Simulation summary

Ta4CoP in P4/mcc; DFT (r2SCAN); unit-cell parameter a: 6.111 Å; lattice constant c: 4.964 Å; mass density: 14.58 g/cm^3; nearest-neighbor distance averaged over all atoms: 2.536 Å; min. internuclear distance: 2.482 Å
MgSc4ZnO8 in R3m, no. 160, neutral oxygen vacancy (VO) (next to 3 Sc and 1 Zn), 28-atom cell, from the pure elements; MACE-MPA-0 (machine-learned potential); E_f: 6.4 eV
Ti2Co in I4/mmm, no. 139; BEEF-vdW; total magnetic moment per atom: 0.1 μB/atom
Y3Rh2Au3, (10-10) surface slab, about 12 Å thick (on the ordered crystal's own axes), with Co for the outermost Rh; HISS; theoretical bandgap energy: 0.0 eV
SrPtGa in P-6m2, Hg substituting for Ga, 1 in 8; mBEEF; mean density of states in a window of roughly ±0.4 eV centred on EF: 0.560 states/eV per atom
nickel diselenide, neutral nickel on the selenium site (NiSe) in a sheet, 36-atom cell, Se-rich; vdW-DF3-opt1 (remark: doubtful: it includes the strain energy of another functional's geometry); E_f: 2.1 eV
ordered Mg0.8Zn0.2In in P-1, no. 2, neutral indium vacancy (VIn) (next to 4 In, 7 Mg and 1 Zn), 30-atom cell; r²SCAN+SOC; mean density of states in a window of roughly ±0.4 eV centred on EF: 0.365 states/eV per atom
MgSnSi2O6 in C2/c, no. 15, (001) surface plane, 10.3 Å film; hybrid DFT (HSE06); theoretical min. direct gap: 3.958 eV